Formula; Symmetry; Case; Theory; Voronoi spin population of the atom [electrons]; Integrated s spin density inside the atomic PAW sphere [electrons]; p-orbital spin population in the atom's PAW sphere [electrons]; d-projected spin magnetization within the atom's PAW sphere [electrons]
diamond cubic Si; Fd-3m; Al on Si's site next to Au on Si's site, charge +1, spin 1/2, about Cs symmetry, nucleus: Si with 3 Si at 2.33 to 2.37 Å and 1 Au at 2.45 Å, 4.12 Å from the atom with the most spin, mean of 2 alike; HSE06; 0.075; 0.002; 0.026; 0.003
4H-carborundum; -; O-on-C substitution neighboring an O-on-C substitution, 4H polytype, charge -1, spin 1/2, on the hexagonal site of C and the hexagonal site of C, about C1 symmetry, nucleus: Si with 3 C at 1.94 to 1.98 Å and 1 Si at 2.35 Å, 2.9 Å from the atom with the most spin; HSE06; 0.127; 0.001; 0.013; 0.020